formula, space group, method, energy of formation [eV per atom]
SrAu2GeSe4, "I222, no. 23", r2SCAN+rVV10, -0.71
ZrPdZn2, "Pmmn, no. 59", DFT (r2SCAN), -0.48
Ba2Pd4InSn, P-3m1, DFT (r2SCAN), -0.71
Hf4C2AsTe, "P-6m2, no. 187", DFT (r2SCAN), -1.02
MnSe2Br, C2/m, r2SCAN+rVV10, -0.62
AgAu4Zn, "C2/m, no. 12", DFT (r2SCAN), -0.10
Fe2MoAl, "P4/mmm, no. 123", DFT (r2SCAN), -0.04
TaNb2W3Mo6, "Immm, no. 71", DFT (r2SCAN), -0.12